DFT results

[DFT-PBEsol] Mn2Fe4CoNi5 (space group Pmm2), +0.5% uniaxial strain along [010]: lattice parameter a = 2.444 Å, lattice parameter b = 3.534 Å, unit cell dimension c = 14.70 Å, ρ_calc = 8.966 g cm⁻³, average nearest-neighbor distance = 2.425 Å, shortest Co–neighbor distance in the first coordination shell = 2.393 Å
[r2SCAN+rVV10] Al₃Cu₂Ni₂ (space group I4mm): N(E) within ~0.2 eV of EF = 0.329 states/eV per atom
[DFT (LDA)] BaRuGeO6 (space group P312): N(E) within ~0.2 eV of EF = 0.651 states/eV per atom, spin polarization near the Fermi level = 31.33 %, largest local spin magnetic moment μ_spin = 0.654 μB
[DFT (r2SCAN)] Sn2Pb7Si (space group Cm): lattice parameter a = 24.75 Å, lattice parameter b = 4.738 Å, unit cell dimension c = 6.740 Å, ρ_calc = 7.491 g cm⁻³, average nearest-neighbor distance = 2.852 Å, conventional-cell β = 105.7 degrees
[TM] C₂₄H₂₂N₂O₄ (space group P1̄), P = 1.5 GPa (remark: doubtful): hole effective mass mh* harmonically averaged over directions = 1.995 m_e
[r2SCAN+SOC] BGaZr₂ (space group R3̄m), biaxially strained by +1% in the (112̄0) plane: volume = 18 Å³/atom
[DFT-PBEsol] CdGa₂N₂O₄Zn₃ (space group P1), -0.75% [100] uniaxial strain: electron band mass = 0.12 m_e
[PBEsol+SOC] Ag₂MgSe₄Sn (space group I4̄): volume = 27 Å³/atom
[TPSS] zinc blende BeS, biaxially strained by +1% in the (001) plane: electron band mass = 0.36 m_e
[hybrid DFT (HSE06)] Ge2Al2S5 (space group P-3m1), on the lattice of Ge2Ga2S5: calculated minimum direct band gap = 1.119 eV
[hybrid DFT (HSE06)] wurtzite CdSe (space group P63mc), -1.2% uniaxial strain along [1-100]: lattice parameter a = 4.315 Å, unit cell dimension c = 7.107 Å, ρ_calc = 5.499 g cm⁻³, average nearest-neighbor distance = 2.652 Å, shortest Cd–neighbor distance in the first coordination shell = 2.652 Å, longest Cd–neighbour distance in the first coordination sphere = 2.663 Å [measured: unstrained CdSe (P63mc): density 5.66 g/cm³; unstrained CdSe (hexagonal, P63mc): a = 4.3, c = 7.02 Å (single crystal)]
[GLLB-SC] H₆MgSn (space group R3̄): hole effective mass mh* harmonically averaged over directions = 2.219 m_e